## LiScGeO4 [Pnma]
r2SCAN+rVV10 results
total magnetic moment per atom: 0.00 μB per atom

## GaAl26P27 [F-43m]
B3LYP results
total magnetic moment per atom: 0.00 μB per atom

## Fe₅O₁₄Sr₅ [C2/m]
DFT-r2SCAN results
total magnetic moment per atom: 0.00 μB per atom

## SbScSe₃ [Pnma]
r2SCAN+rVV10 results
total magnetic moment per atom: 0.00 μB per atom